DFT results

PBEsol at r2SCAN's lattice predicts that interstitial H next to interstitial H in HfSiO4 [I41/amd] (charge -2, C2 symmetry) has a 2nd-shortest H-Si bond distance at the defect site of 1.585 Å and a d_min(H–Si) at the defect of 1.585 Å. HSE06-D3(BJ)//r2SCAN+rVV10 predicts that the reaction Y* + Ga(CH3)3(g) → [1 Ga in Y's place]* + Y(CH3)3(g) at a top Y atom (originally bonded to 5 O) on bare bixbyite Y2O3(111) (1.94 nm² cell) (remark: not checked against measurements) has a conversion energy ΔE_conv of 5.83 eV. ωB97M-V//ωB97X-D3(BJ) gives gaseous SiCl3(NHMe) (name: trichloro(methylamino)silane) a Cl 3p AO contribution to the excess-electron MO (optimized anion) of 36 %, a Si 3s AO contribution to the excess-electron MO (optimized anion) of 27 %, a Si 3p AO contribution to the excess-electron MO (optimized anion) of 27 %, a fraction of the relaxed anion's excess-electron orbital outside the occupied free-atom shells of 4 % and a r_rms (added-electron orbital, anion at its optimized geometry) of 2.1 Å. ωB97M-V/SMD//B3LYP-D4 predicts that the aqueous cleavage of the Si-Si bond of Si(SiH3)(CH3)(OH)-SiH3 (a cluster model of silicon with carbon) by HF2⁻ (associative pathway, 3 additional explicit waters, etchant concentration 1 mol/L) (remark: this method missed its lab check) has a relative Gibbs energy of the post-reaction complex (25 °C, separated reactants as zero) of -104.5 kJ/mol. rev-vdW-DF2 predicts that 1,3-CHD/Rh(211) (1.78 nm² cell, chd: 1,3-cyclohexadiene) has a WF at 2.2 per nm² of 3.87 eV, an adsorbate Bader charge, averaged over the adlayer, at 2.2 adsorbates/nm² of -0.15 e, a WF at 3.4 per nm² of 3.63 eV and an adsorbate Bader charge, averaged over the adlayer, at 3.4 adsorbates/nm² of -0.22 e. r2SCAN+rVV10 predicts that the reaction Ga* + 3 F* + 3 C2H6(g) → Ga vacancy + Ga(C2H5)3(g) + 3 HF(g) at a top Ga atom (originally bonded to 3 F and 2 O) on fluorinated β-Ga2O3(010), with 11.6 F per nm² (1.37 nm² cell) (remark: this method missed its lab check on which materials etch; the surface is metastable, as it has a lower form) has an overall reaction energy, normalized per atom removed of 8.17 eV. HSE06-D3(BJ)//r2SCAN+rVV10 gives the ligand transfer F* + SiCl2(CH3)2 → Cl* + SiFCl(CH3)2, which hands Cl to a top Al atom (originally bonded to 3 O and 3 F) on fluorinated α-phase Al2O3(0001) with 15.3 F per square nanometre (1.37 nm² surface cell) (remark: not checked against measurements) an adsorption energy of the reactant in the initial state, negative when bound of -0.43 eV and a reaction energy ΔE = E(separated products) − E(separated reactants), lowest-energy surface structure found of 0.58 eV. rev-vdW-DF2 gives RuO3 adsorbed on Al-terminated RuAl(100) precovered with 16.7 O per nm² (surface cell area 1.07 nm²) (remark: this method missed its lab check on clean surfaces; the surface itself rearranges; the layer rearranges into a lower form than its reference; an adsorbed state may be short-lived; the layer has a lower arrangement that the search missed) an E_ads (negative if bound) of -2.90 eV and a weakening of adsorption relative to the clean surface (positive if weaker) of 3.68 eV.